Compound & System & Theory & B–F bond distance [Å] \\
\hline
monoanion [BF4]⁻ in water solution & tetrahedral, singlet & B3LYP-D4/C-PCM with no outer waters & 1.411 \\